Ni2Y2GeSi [P-6m2, No. 187] by DFT-HSE06 -> average volume per atom 17.8 Å³ per atom
BeCu2SiS3Se [Cm, No. 8] by DFT-PBEsol (remark: without LO-TO splitting) -> maximum zone-center phonon frequency (no LO-TO splitting) 558 cm⁻¹
HfNb3PdIn [P1] by DFT-PBEsol -> average volume per atom 17.9 Å³ per atom
Ta4Ti2CN5 [P3m1, No. 156] by DFT-r2SCAN -> D(E) averaged from about 0.4 eV below to about 0.4 eV above EF 0.320 states/eV per atom, spin polarization P close to the Fermi level 13.18 %, max. atomic spin moment ms 0.565 μ_B
AgAuNi2 [Fm-3m, No. 225], using the Ni2AuSn cell parameters by DFT-PBEsol (remark: without LO-TO splitting) -> maximum zone-center phonon frequency (no LO-TO splitting) 195 cm⁻¹
Hg2Cd4Se2TeS3 [C2, No. 5], under an applied pressure of 2 GPa by DFT-PBEsol (remark: without LO-TO splitting) -> maximum zone-center phonon frequency (no LO-TO splitting) 286 cm⁻¹
barium carbonate [R3m, No. 160], ε_biax = +1% in the (0001) plane, all other strains zero by HSE06+BSE -> electron–hole binding energy of the lowest direct excitonic state 2.135 eV, refractive index n at 589 nm with electron-hole interaction 1.779; vs expt.: unstrained BaCO3 (aragonite type, Pnma): refractive index = 1.62 (average over the principal directions)
SnGaAu2Sr [Imm2, No. 44] by DFT-PBEsol -> lowest ω_opt(Γ) (< 0 if imaginary) 43.77 cm⁻¹
Cd2GeSiAs4 [I-4, No. 82], under an applied pressure of 3 GPa by DFT-r2SCAN -> a-axis length 5.876 angstrom, lattice constant c 10.93 angstrom, ρ 5.503 g/cm³, average distance from each atom to its closest neighbor 2.414 angstrom
Ru2ZrHfSb2 [P-4m2, No. 115], uniaxial strain ε = +2.4% along [110] by DFT-HSE06 -> D(E) averaged from about 0.2 eV below to about 0.2 eV above EF 1.019 states/eV per atom, energy relative to the unstrained structure 5.405 meV atom⁻¹, stress along the uniaxial loading direction (positive for tension) 3.583 GPa
CuNi2PdSc4 [R-3m, No. 166] by HSE12s -> average volume per atom 16.7 Å³ per atom
Cu2LaMg [R-3m, No. 166] by DFT-r2SCAN -> D(E) averaged from about 0.2 eV below to about 0.2 eV above EF 0.691 states/eV per atom, mean Fermi speed 4.770 10⁵ m/s, Drude plasma energy ħω_p averaged over directions 4.931 eV, free-carrier plasma energy in the ab plane 5.591 eV, bulk resistivity × MFP, directional mean 11.69 10⁻¹⁶ Ω m², bulk resistivity × MFP, basal plane 9.294 10⁻¹⁶ Ω m²
WV4Nb [F-43m, No. 216] by DFT-HSE06 -> polycrystalline Poisson's ratio ν (Hill average) 0.332, polycrystalline P-wave velocity 6.262 km/s, transverse acoustic velocity vT in polycrystalline form 3.138 km/s, Debye characteristic temperature from elastic data 431.3 K
AlPt2Mg [I4/mmm, No. 139] by DFT-HSE06 -> D(E) averaged from about 0.2 eV below to about 0.2 eV above EF 0.181 states/eV per atom, mean Fermi speed 12.73 10⁵ m/s, VRH shear modulus G 75.74 GPa, Young's modulus E in the Hill approximation 198.2 GPa, second-order elastic constant C11 238.4 GPa, second-order elastic constant C12 152.6 GPa
ordered LaIn0.5Al0.5 [Fm-3m, No. 225] by N12-SX -> D(E) averaged from about 0.2 eV below to about 0.2 eV above EF 0.283 states/eV per atom, mean Fermi speed 5.542 10⁵ m/s
Li2Ta3 [I4/mmm, No. 139] by DFT-HSE06 -> lowest ω_opt(Γ) (< 0 if imaginary) 90.39 cm⁻¹